{"compound": "orthorhombic CeBaO3", "space_group": "Pnma, orthorhombic", "system": "(001) face, 12.4 Å film", "method": "r²SCAN", "electron affinity [eV]": 3.0}